{"formula": "CaNbPd6", "sg": "P4/mmm", "case": "neutral Pd vacancy (next to 4 Nb and 8 Pd), 32-atom cell, from the pure elements", "xc": "optB88-vdW", "remark": "doubtful: it includes the strain energy of another functional's geometry", "formation energy [eV]": 1.66}
{"formula": "BaCrNiAs2", "sg": "I-4m2, tetragonal", "case": "neutral Cr_As defect, vs. pure elements, 25 atoms/cell", "xc": "GGA-PBEsol", "remark": "doubtful", "formation energy [eV]": 3.79}
{"formula": "double perovskite Cs2NaSbCl6", "sg": "Fm-3m", "case": "neutral O interstitial, 30-atom cell, from the pure elements", "xc": "HSE", "formation energy [eV]": 0.97}
{"formula": "Hg4SiSe6", "sg": "Cc, monoclinic", "case": "neutral V_Se defect (site 4 of 6), vs. pure elements, 44 atoms/cell", "xc": "r²SCAN+D4+SOC", "remark": "doubtful: it includes the strain energy of another functional's geometry", "formation energy [eV]": 1.35}
{"formula": "HfTiS2Se2", "sg": "Pm, monoclinic", "case": "neutral Se_S defect (next to 2 Hf and 1 Ti), vs. pure elements, 24 atoms/cell", "xc": "rev-vdW-DF2", "formation energy [eV]": 0.56}
{"formula": "Ta2V2CN3", "sg": "P3m1, trigonal", "case": "neutral C_i defect, vs. pure elements, 32 atoms/cell", "xc": "PET-OMat-S (machine-learned potential)", "formation energy [eV]": 1.43}
{"formula": "PdRh2S4", "sg": "I4_1/amd, tetragonal", "case": "neutral S_Rh defect, vs. pure elements, 28 atoms/cell", "xc": "PET-MAD-S 1.6 (machine-learned potential)", "formation energy [eV]": 2.72}
{"formula": "In5Sn", "sg": "R32, rhombohedral", "case": "neutral V_Sn defect, supercell of 24 atoms, under tin-rich conditions", "xc": "HSE", "remark": "doubtful: it includes the strain energy of another functional's geometry", "formation energy [eV]": 0.05}
{"formula": "Ba4PdSeI2", "sg": "P2/m, monoclinic", "case": "neutral Se_Pd defect, vs. pure elements, 32 atoms/cell", "xc": "HSE", "remark": "doubtful: it includes the strain energy of another functional's geometry", "formation energy [eV]": -3.01}
{"formula": "Pd4Ge", "sg": "Cmmm", "case": "neutral H interstitial, 30-atom cell, Ge-rich", "xc": "GGA-PBEsol", "formation energy [eV]": -0.34}
{"formula": "YSc5S6", "sg": "C2/m, monoclinic", "case": "neutral N_i defect, vs. pure elements, 36 atoms/cell", "xc": "PET-OMAD-S (machine-learned potential)", "formation energy [eV]": 0.69}
{"formula": "ScZr3Zn8", "sg": "P3m1, trigonal", "case": "neutral Zn_Zr defect (next to 3 Sc, 12 Zn and 1 Zr), vs. pure elements, 36 atoms/cell", "xc": "SG4", "remark": "doubtful: it includes the strain energy of another functional's geometry", "formation energy [eV]": 0.28}
{"formula": "SnGe2STe2", "sg": "P3m1, trigonal", "case": "neutral V_S defect, vs. pure elements, 24 atoms/cell", "xc": "GGA-PBEsol", "formation energy [eV]": 2.09}
{"formula": "Cs2TlCl5", "sg": "I4mm, tetragonal", "case": "neutral V_Cs defect, vs. pure elements, 32 atoms/cell", "xc": "GGA-PBEsol", "formation energy [eV]": 5.32}
{"formula": "NbRu5NiAl5", "sg": "I-4m2, tetragonal", "case": "neutral V_Al defect (site 1 of 3), vs. pure elements, 24 atoms/cell", "xc": "PET-OMAD-S (machine-learned potential)", "formation energy [eV]": 4.62}
{"formula": "MnPtCu2", "sg": "P4/mmm, tetragonal", "case": "neutral V_Pt defect, vs. pure elements, 32 atoms/cell", "xc": "LDA", "formation energy [eV]": 2.64}
{"formula": "La2Ir4GaAs3", "sg": "P-4m2, tetragonal", "case": "neutral V_La defect, vs. pure elements, 30 atoms/cell", "xc": "r²SCAN", "formation energy [eV]": 4.44}
{"formula": "Ca2Cu3ZnGe4", "sg": "P-4m2, tetragonal", "case": "neutral V_Cu defect (5-fold site), vs. pure elements, 30 atoms/cell", "xc": "r²SCAN", "formation energy [eV]": 0.79}
{"formula": "HfNi2As2", "sg": "P-3m1", "case": "neutral As vacancy, 30-atom cell, from the pure elements", "xc": "OFR2", "remark": "doubtful: it includes the strain energy of another functional's geometry", "formation energy [eV]": 3.07}
{"formula": "LaTa6Sn6", "sg": "P6/mmm, hexagonal", "case": "neutral V_Sn defect (site 3 of 3), vs. pure elements, 26 atoms/cell", "xc": "BLYP", "remark": "doubtful: it includes the strain energy of another functional's geometry", "formation energy [eV]": 2.12}
{"formula": "ordered HfS1.75Se0.25", "case": "neutral V_Hf defect (site 2 of 4) in a sheet, vs. pure elements, 36 atoms/cell", "xc": "GGA-PBEsol", "remark": "doubtful: the cell, or its vacuum, may be too small for this result", "formation energy [eV]": 7.87}
{"formula": "TaRh", "sg": "P4/nmm, tetragonal", "case": "neutral V_Ta defect, supercell of 32 atoms, under rhodium-rich conditions", "xc": "HSE", "remark": "doubtful: it includes the strain energy of another functional's geometry", "formation energy [eV]": 2.79}
{"formula": "ZrCr2Al4", "sg": "I4/mmm, tetragonal", "case": "neutral Zr_Al defect, vs. pure elements, 28 atoms/cell", "xc": "PET-OMat-S (machine-learned potential)", "formation energy [eV]": 1.67}
{"formula": "Sn3PtS4Se4", "sg": "P1, triclinic", "case": "neutral Se_Sn defect (site 2 of 3), vs. pure elements, 24 atoms/cell", "xc": "PET-OMAD-S+D3(BJ) (machine-learned potential)", "formation energy [eV]": 1.69}